Computed values

Crystal & Symmetry & System & Functional & Result \\
\hline
orthorhombic Y$_{5}$Ir$_{2}$Te$_{2}$ & Cmce, No. 64 & 193Ir Mössbauer spectrum & r2SCAN+rVV10 & δ$_{IS}$ (Ir, rel. to Ir metal) 2.15 mm/s \\
hexagonal HfRhIr & P6$_{3}$/mmc, No. 194 & 193Ir Mössbauer spectrum & DFT-r2SCAN & δ$_{IS}$ (Ir, rel. to Ir metal) 0.26 mm/s \\
La5Ir2Zn5 & C2/m & 193Ir Mössbauer spectrum & DFT-r2SCAN & δ$_{IS}$ (Ir, rel. to Ir metal) 1.86 mm/s \\
monoclinic IrO$_{2}$F & Cc, No. 9 & 193Ir Mössbauer spectrum & DFT-r2SCAN & δ$_{IS}$ (Ir, rel. to Ir metal) -0.38 mm/s \\
trigonal PdCrIrO$_{6}$ & P$\bar{3}$1c, No. 163 & 193Ir Mössbauer spectrum & DFT-r2SCAN & δ$_{IS}$ (Ir, rel. to Ir metal) -0.12 mm/s \\
orthorhombic Co$_{6}$Ni$_{5}$Ir & Cmmm, No. 65 & 193Ir Mössbauer spectrum & DFT-r2SCAN & δ$_{IS}$ (Ir, rel. to Ir metal) 0.95 mm/s \\
orthorhombic Sc$_{6}$IrAg$_{5}$ & Immm, No. 71 & 193Ir Mössbauer spectrum & DFT-r2SCAN & δ$_{IS}$ (Ir, rel. to Ir metal) 2.12 mm/s \\
hexagonal LiIr & P$\bar{6}$m2, No. 187 & 193Ir Mössbauer spectrum & DFT-r2SCAN & δ$_{IS}$ (Ir, rel. to Ir metal) 1.31 mm/s \\
monoclinic V$_{2}$Ru$_{5}$Ir & Cm, No. 8 & 193Ir Mössbauer spectrum & DFT-r2SCAN & δ$_{IS}$ (Ir, rel. to Ir metal) 1.48 mm/s \\
trigonal SrYIrO$_{6}$ & P$\bar{3}$1c, No. 163 & 193Ir Mössbauer spectrum & DFT-r2SCAN & δ$_{IS}$ (Ir, rel. to Ir metal) 1.60 mm/s \\
orthorhombic Sr$_{3}$Ir & Cmcm, No. 63 & 193Ir Mössbauer spectrum & r2SCAN+rVV10 & δ$_{IS}$ (Ir, rel. to Ir metal) 2.14 mm/s \\
Ca2IrAgN & P4/mmm & 193Ir Mössbauer spectrum & DFT-r2SCAN & δ$_{IS}$ (Ir, rel. to Ir metal) 1.40 mm/s \\
V2IrPt8 & C2/m & 193Ir Mössbauer spectrum & DFT-r2SCAN & δ$_{IS}$ (Ir, rel. to Ir metal) -0.82 mm/s \\
KLiIrBr6 & P-31c & 193Ir Mössbauer spectrum & r2SCAN+rVV10 & δ$_{IS}$ (Ir, rel. to Ir metal) -1.26 mm/s \\
rhombohedral Sc$_{3}$IrZn$_{8}$ & R3m, No. 160 & 193Ir Mössbauer spectrum & DFT-r2SCAN & δ$_{IS}$ (Ir, rel. to Ir metal) -1.00 mm/s \\
cubic BaIr$_{4}$Bi$_{12}$ & Im$\bar{3}$, No. 204 & 193Ir Mössbauer spectrum & r2SCAN+rVV10 & δ$_{IS}$ (Ir, rel. to Ir metal) -0.66 mm/s \\
trigonal LaAlIrO$_{6}$ & P$\bar{3}$1c, No. 163 & 193Ir Mössbauer spectrum & DFT-r2SCAN & δ$_{IS}$ (Ir, rel. to Ir metal) 0.88 mm/s \\
La8IrZn2 & C2/m & 193Ir Mössbauer spectrum & DFT-r2SCAN & δ$_{IS}$ (Ir, rel. to Ir metal) 2.45 mm/s \\
monoclinic Ni$_{2}$IrSe$_{6}$ & C2/m, No. 12 & 193Ir Mössbauer spectrum & r2SCAN+rVV10 & δ$_{IS}$ (Ir, rel. to Ir metal) -0.48 mm/s \\
orthorhombic Zr$_{2}$TiIr$_{2}$ & Immm, No. 71 & 193Ir Mössbauer spectrum & DFT-r2SCAN & δ$_{IS}$ (Ir, rel. to Ir metal) 2.18 mm/s \\
cubic HfRhIrSn & F$\bar{4}$3m, No. 216 & 193Ir Mössbauer spectrum & DFT-r2SCAN & δ$_{IS}$ (Ir, rel. to Ir metal) 0.16 mm/s \\
orthorhombic CaIrIn$_{2}$Ga$_{2}$ & Pmma, No. 51 & 193Ir Mössbauer spectrum & DFT-r2SCAN & δ$_{IS}$ (Ir, rel. to Ir metal) -0.15 mm/s \\
monoclinic Li$_{3}$IrO$_{4}$ & C2/m, No. 12 & 193Ir Mössbauer spectrum & DFT-r2SCAN & δ$_{IS}$ (Ir, rel. to Ir metal) 0.13 mm/s \\
double perovskite Sr$_{2}$CeIrO$_{6}$ & - & 193Ir Mössbauer spectrum & DFT-r2SCAN & δ$_{IS}$ (Ir, rel. to Ir metal) -0.93 mm/s \\
cubic HfTiFeIr & F$\bar{4}$3m, No. 216 & 193Ir Mössbauer spectrum & DFT-r2SCAN & δ$_{IS}$ (Ir, rel. to Ir metal) 2.21 mm/s; nuclear quadrupole splitting of Ir 0.00 mm/s \\
orthorhombic Zr$_{3}$IrN & Cmcm, No. 63 & 193Ir Mössbauer spectrum & DFT-r2SCAN & δ$_{IS}$ (Ir, rel. to Ir metal) 2.12 mm/s \\
rhombohedral Ba$_{2}$LaIr & R3m, No. 160 & 193Ir Mössbauer spectrum & DFT-r2SCAN & δ$_{IS}$ (Ir, rel. to Ir metal) 3.32 mm/s \\
orthorhombic ordered Ba$_{2.5}$Sr$_{1.5}$Ir & Ibam, No. 72 & 193Ir Mössbauer spectrum & DFT-r2SCAN & δ$_{IS}$ (Ir, rel. to Ir metal) 2.93 mm/s \\
monoclinic IrGe$_{13}$Si$_{17}$P & Pm, No. 6 & 193Ir Mössbauer spectrum & DFT-r2SCAN & δ$_{IS}$ (Ir, rel. to Ir metal) 1.17 mm/s \\
IrSCl & P3m1 & 193Ir Mössbauer spectrum & r2SCAN+rVV10 & δ$_{IS}$ (Ir, rel. to Ir metal) -0.80 mm/s \\
tetragonal VIr$_{4}$Ga$_{3}$ & I4/mmm, No. 139 & 193Ir Mössbauer spectrum & DFT-r2SCAN & δ$_{IS}$ (Ir, rel. to Ir metal) -0.36 mm/s \\
VFeRuIr & Pmmm & 193Ir Mössbauer spectrum & DFT-r2SCAN & δ$_{IS}$ (Ir, rel. to Ir metal) 1.29 mm/s \\